La-Ir-Zn compound La2Ir6Zn [P-3m1] | DFT (PBEsol) | DOS near EF (about ±0.4 eV) 0.895 states/eV per atom
Ti7Bi [I4/mmm], neutral Ti-on-Bi antisite, 32-atom cell | OFR2 | DOS near EF (about ±0.4 eV) 1.356 states/eV per atom
Zr-Pd-Zn-Al compound Zr2Pd4ZnAl [P-3m1], neutral Zr on the Al site (Zr_Al), periodic cell with 72 atoms | DFT (PBEsol) | DOS near EF (about ±0.4 eV) 0.574 states/eV per atom
strontium magnesium rhodium germanide (SrMgRh2Ge2) [P4mm] | HSE03 | DOS near EF (about ±0.4 eV) 0.326 states/eV per atom
Y2Cu2Te [P-6m2], Ni substituting for Cu (site 2 of 2), 1 in 12 | HSE06 hybrid DFT | DOS near EF (about ±0.4 eV) 0.506 states/eV per atom
Sc-Ti-Pd compound ScTiPd2 [P4/mmm], neutral Sc on the Pd site (Sc_Pd), periodic cell with 32 atoms | HSE06 hybrid DFT | DOS near EF (about ±0.4 eV) 0.765 states/eV per atom
Y-Au-Zn-Hg compound Y2Au2ZnHg2 [Cm] | HSE06 hybrid DFT | DOS near EF (about ±0.4 eV) 0.409 states/eV per atom | mixing energy relative to Y2Au2Zn3 and Y2Au2Hg3 in the C2/m structure -7.214 meV/atom
As1 Sc4 Te4 [I4/m] | HISS | DOS near EF (about ±0.4 eV) 0.319 states/eV per atom
strontium cobalt ruthenium germanide (SrCoRuGe2) [I-4m2] | HSE06 hybrid DFT | DOS near EF (about ±0.4 eV) 0.320 states/eV per atom
La-Sc-Co-Pt compound La6Sc3CoPt5 [C2/m], distant dopant pair | r2SCAN meta-GGA | DOS near EF (about ±0.4 eV) 0.943 states/eV per atom | pair binding energy (negative = bound) -0.001 eV
Mg-Y-Cu compound MgYCu [Pbcm], Au atom occupying a Mg lattice site (Au_Mg), on 1 of 8 sublattice sites | r2SCAN meta-GGA | DOS near EF (about ±0.4 eV) 0.629 states/eV per atom
vanadium tungsten aluminum carbide (V3WAl2C2) [P3m1], neutral W vacancy (Vac_W), periodic cell with 32 atoms | N12 | DOS near EF (about ±0.4 eV) 0.555 states/eV per atom